Simulation summary

When KBaMn4P4 (P4/mmm, No. 123) is calculated with r2SCAN meta-GGA, the magnetic moment is 0.0 μB per atom. We ran HSE06 hybrid DFT on CsCH3 (P63mc, No. 186) and found that its theoretical least direct gap is 3.09 eV. We ran r2SCAN+U on Sr2BiFeO6 (I4/m, No. 87) and found that its magnetic moment is 0.0 μB per atom. When KCuO2 (Cmcm, No. 63) is calculated with r2SCANh, the theoretical least direct gap is 2.81 eV and the density is 3.27 g/cm³. When Ni2O(CN2) (P-6m2, No. 187) is calculated with r2SCAN+rVV10, the magnetic moment is 0.0 μB per atom. When BeTiN2 (P-3m1, No. 164) is calculated with r2SCAN meta-GGA, the density is 3.98 g/cm³ and the cohesive energy is 5.94 eV/atom. We ran r2SCAN+rVV10 on NaZrO(AsO4) (C2/c, No. 15) and found that its volume is 13 Å³ per atom. When CaN (R-3m, No. 166) is calculated with r2SCAN meta-GGA, the density is 2.88 g/cm³, the energy above competing phases is 413 meV/atom, the cohesive energy is 3.88 eV/atom and the states at Fermi level is 0.40 per eV per atom. When CsBi2Br7 (Pnma, No. 62) is calculated with HSEsol, the formation energy is -1.0 eV per atom. When KNi4Sb2 (R-3m, No. 166) (compare: mixture) is calculated with PBE against the same mixture, the energy in PBE above the mixture of its competing phases is -22 meV per atom. We ran r2SCAN+rVV10 on MnFeSe2 (Cm, No. 8) and found that its largest atomic moment is 4.19 μB, its magnetisation is 0.00 T and its lead of parallel spins over the best other order is -240 meV per magnetic atom. When NiMn(TeO3)2 (P21/c, No. 14) is calculated with r2SCAN+U, the density is 6.20 g/cm³ and the energy above competing phases is 50 meV/atom.